First-principles data

Compound  Symmetry  System  Theory  Remark  Result
Mo2NiB2  Immm  r2SCAN structure, axes a < b < c  HSE06 hybrid DFT  -  areal ballistic conductance for transport normal to the (001) plane 0.405 ×10¹⁵ S/m²; areal ballistic conductance for transport normal to the (100) plane 0.423 ×10¹⁵ S/m²; areal ballistic conductance for transport normal to the (010) plane 0.408 ×10¹⁵ S/m²; areal ballistic conductance for transport normal to the (110) plane 0.426 ×10¹⁵ S/m²; areal ballistic conductance for transport normal to the (101) plane 0.417 ×10¹⁵ S/m²; areal ballistic conductance for transport normal to the (011) plane 0.407 ×10¹⁵ S/m²
Mo₃S₄  R3̄, rhombohedral  r2SCAN-relaxed structure  LAK  -  areal ballistic conductance for transport normal to the (0001) plane 0.211 ×10¹⁵ S/m²; areal ballistic conductance for transport normal to the (101̄0) plane 0.189 ×10¹⁵ S/m²; areal ballistic conductance for transport normal to the (112̄0) plane 0.191 ×10¹⁵ S/m²; areal ballistic conductance for transport normal to the (101̄1) plane 0.198 ×10¹⁵ S/m²
La₂Al₃Ge₄  Cmce, orthorhombic  r²SCAN meta-GGA geometry, axes labelled b, c, a from longest to shortest  LAK  -  areal ballistic conductance for transport normal to the (001) plane 0.225 ×10¹⁵ S/m²; areal ballistic conductance for transport normal to the (100) plane 0.343 ×10¹⁵ S/m²; areal ballistic conductance for transport normal to the (010) plane 0.170 ×10¹⁵ S/m²; areal ballistic conductance for transport normal to the (110) plane 0.331 ×10¹⁵ S/m²; areal ballistic conductance for transport normal to the (101) plane 0.323 ×10¹⁵ S/m²; areal ballistic conductance for transport normal to the (011) plane 0.208 ×10¹⁵ S/m²
C15 TaV₂  Fd3̄m, cubic  r2SCAN-relaxed structure  DFT (PBEsol)  -  areal ballistic conductance for transport normal to the (001) plane 0.815 ×10¹⁵ S/m²; areal ballistic conductance for transport normal to the (110) plane 0.836 ×10¹⁵ S/m²; areal ballistic conductance for transport normal to the (111) plane 0.830 ×10¹⁵ S/m²
antiperovskite Ni₃CdN  -  r2SCAN-relaxed structure  DFT (PBEsol)  -  areal ballistic conductance for transport normal to the (001) plane 0.553 ×10¹⁵ S/m²; areal ballistic conductance for transport normal to the (110) plane 0.541 ×10¹⁵ S/m²; areal ballistic conductance for transport normal to the (111) plane 0.534 ×10¹⁵ S/m²
La3TiSb5  P63/mcm  r2SCAN structure  LAK  without dispersion, so weakly bound layers or chains may lie too far apart  areal ballistic conductance for transport normal to the (0001) plane 0.301 ×10¹⁵ S/m²; areal ballistic conductance for transport normal to the (101̄0) plane 0.145 ×10¹⁵ S/m²; areal ballistic conductance for transport normal to the (112̄0) plane 0.147 ×10¹⁵ S/m²; areal ballistic conductance for transport normal to the (101̄1) plane 0.274 ×10¹⁵ S/m²
K₂Cu₅Te₅  Cmcm, orthorhombic  relaxed using the r2SCAN functional, a the shortest axis and c the longest  r2SCAN meta-GGA  without dispersion, so weakly bound layers or chains may lie too far apart  areal ballistic conductance for transport normal to the (001) plane 0.0573 ×10¹⁵ S/m²; areal ballistic conductance for transport normal to the (100) plane 0.277 ×10¹⁵ S/m²; areal ballistic conductance for transport normal to the (010) plane 0.0180 ×10¹⁵ S/m²; areal ballistic conductance for transport normal to the (110) plane 0.269 ×10¹⁵ S/m²; areal ballistic conductance for transport normal to the (101) plane 0.272 ×10¹⁵ S/m²; areal ballistic conductance for transport normal to the (011) plane 0.0404 ×10¹⁵ S/m²
tetragonal Ta₅Si₃  -  r2SCAN-relaxed structure  HSE06 hybrid DFT  -  areal ballistic conductance for transport normal to the (001) plane 0.441 ×10¹⁵ S/m²; areal ballistic conductance for transport normal to the (100) plane 0.424 ×10¹⁵ S/m²; areal ballistic conductance for transport normal to the (110) plane 0.432 ×10¹⁵ S/m²; areal ballistic conductance for transport normal to the (101) plane 0.431 ×10¹⁵ S/m²; areal ballistic conductance for transport normal to the (111) plane 0.435 ×10¹⁵ S/m²
rhodplumsite (Rh₃Pb₂S₂)  -  r2SCAN-relaxed structure  r2SCAN meta-GGA  -  areal ballistic conductance for transport normal to the (0001) plane 0.321 ×10¹⁵ S/m²; areal ballistic conductance for transport normal to the (101̄0) plane 0.346 ×10¹⁵ S/m²; areal ballistic conductance for transport normal to the (112̄0) plane 0.344 ×10¹⁵ S/m²; areal ballistic conductance for transport normal to the (101̄1) plane 0.349 ×10¹⁵ S/m²
AlTi₄N₃  P6₃/mmc, hexagonal  r2SCAN-relaxed structure  LAK  -  areal ballistic conductance for transport normal to the (0001) plane 0.143 ×10¹⁵ S/m²; areal ballistic conductance for transport normal to the (101̄0) plane 0.144 ×10¹⁵ S/m²; areal ballistic conductance for transport normal to the (112̄0) plane 0.144 ×10¹⁵ S/m²; areal ballistic conductance for transport normal to the (101̄1) plane 0.144 ×10¹⁵ S/m²
ZrGa  I41/amd  r2SCAN structure  r2SCAN meta-GGA  -  areal ballistic conductance for transport normal to the (001) plane 0.219 ×10¹⁵ S/m²; areal ballistic conductance for transport normal to the (100) plane 0.449 ×10¹⁵ S/m²; areal ballistic conductance for transport normal to the (110) plane 0.424 ×10¹⁵ S/m²; areal ballistic conductance for transport normal to the (101) plane 0.443 ×10¹⁵ S/m²; areal ballistic conductance for transport normal to the (111) plane 0.422 ×10¹⁵ S/m²
Zr₂Ni₂Sn  P4₂/mnm, tetragonal  r2SCAN-relaxed structure  r²SCAN + SOC  -  areal ballistic conductance for transport normal to the (001) plane 0.357 ×10¹⁵ S/m²; areal ballistic conductance for transport normal to the (100) plane 0.254 ×10¹⁵ S/m²; areal ballistic conductance for transport normal to the (110) plane 0.245 ×10¹⁵ S/m²; areal ballistic conductance for transport normal to the (101) plane 0.316 ×10¹⁵ S/m²; areal ballistic conductance for transport normal to the (111) plane 0.301 ×10¹⁵ S/m²